Simulation summary

peroxide state of self-trapped holes (charge +2) in amorphous In-Zn oxide with cation ratio In:Zn = 1:1, on atoms within a few Å of an O site at the top of the valence band, originally bonded to Zn at 2.00 Å, In at 2.09 Å, Zn at 2.09 Å, In at 2.17 Å, Fermi level at the conduction band minimum, against the perfect film by HSE06 (relaxed in HSE06) (remark: a learned potential made the glass; not checked against measurements, and a related check on crystals missed; one site in one model) -> E_f (q = +2) 1.82 eV
interstitial O in amorphous In-Ga-Zn oxide (In:Ga:Zn = 5:1:6), at a site where it rests at charge 0 as a peroxide ion, with O bonded to In at 2.20 Å, In at 2.28 Å, In at 2.55 Å, and O bonded to In at 2.23 Å, In at 2.28 Å, Zn at 2.40 Å, Fermi level at the conduction band minimum, against ½O2 by DFT-HSE06 (remark: a learned potential made the glass; not checked against measurements, and a related check on crystals missed; one site in one model) -> E_f (q = 0) 0.78 eV
H interstitial in amorphous InGaZnO4, 4-site average, 1 In and 1 Zn neighboring the hydroxyl O, E_F = E_C, ½H2 reference by DFT-HSE06 (remark: a learned potential made the glass; not checked against measurements) -> E_f (q = +1) -0.78 eV
CHCHCHC(ads) on Ru(0001) by optB88-vdW//rev-vdW-DF2 (remark: the same calculation in rev-vdW-DF2 missed its lab check) -> reaction energy of formation from gaseous CH4 and gaseous H2 3.21 eV
one F atom replacing one O atom in amorphous In-Ga-Zn oxide (In:Ga:Zn atomic ratio 3:2:1), for E_F at the conduction band minimum and ½F2 and ½O2 reservoirs, at the oxygen site formerly bound to gallium at 1.85 and 1.97 Å and indium at 2.25 and 2.63 Å by DFT-r2SCAN (remark: a learned potential made the glass; not checked against measurements; one site in one model; in a larger cell the conduction band may take its electrons) -> E_f (q = -1) 0.98 eV
hexagonal TaSi2 (tantalum disilicide) [P6_222, hexagonal], neutral Si vacancy by DFT-r2SCAN (remark: not checked against measurements) -> formation energy with μ_Si = E_bulk(Si) 1.99 eV
atomic C on O-precovered Rh(211) (7.5 O/nm²), slab cell with a surface area of 1.07 nm² by optB88-vdW//rev-vdW-DF2 (remark: the same calculation in rev-vdW-DF2 missed its lab check on clean surfaces; the layer rearranges into a higher form than its reference, and a lower one may exist) -> reaction energy of formation from gaseous CH4 and gaseous H2 1.54 eV, change in adsorption energy relative to the clean surface (positive = weaker binding) 0.47 eV
CH2N adsorbed on Si-terminated ZrSi2(021) (axes c < a < b) by optB88-vdW//rev-vdW-DF2 (remark: the same calculation in rev-vdW-DF2 missed its lab check) -> formation energy referenced to gas-phase CH4, NH3 and H2 0.56 eV
SiCl2F adsorbed on Ni/Si-terminated NiSi(010) (axes b < a < c) by r²SCAN+rVV10//rev-vdW-DF2 (remark: the same calculation in rev-vdW-DF2 missed its lab check) -> formation energy (gas-phase reference states: HF, SiH4, HCl, H2) -4.13 eV
O interstitial in amorphous In-Ga-Zn-O (In:Ga:Zn = 1:3:6), peroxide configuration when the defect charge is 0, one O coordinated to Zn at 1.96 and 1.98 Å, the other to Zn at 2.01 and 2.07 Å, Fermi energy at the conduction band edge, relative to ½O2 by DFT-r2SCAN (remark: a learned potential made the glass; not checked against measurements, and a related check on crystals missed; one site in one model; includes a lasting rearrangement of the glass) -> E_f (q = 0) 0.67 eV
Al(CH2CHCH2)(CH3) on the Al/Ni-terminated (110) surface of NiAl by rev-vdW-DF2 (remark: this method missed its lab check) -> formation energy with Al(s), CH4(g) and H2(g) as reference states 2.59 eV
interstitial O in amorphous In-Zn oxide (In:Zn = 5:1), at a site where it rests at charge 0 as a peroxide ion, with O bonded to In at 2.11 Å, In at 2.17 Å, and O bonded to In at 2.12 Å, In at 2.16 Å, Fermi level at the conduction band minimum, against ½O2 by HISS (remark: a learned potential made the glass; not checked against measurements, and a related check on crystals missed; a single hole may be bound too weakly; one site in one model; includes a lasting rearrangement of the glass; a lower form of another sort isn't counted) -> E_f (q = -1) 0.47 eV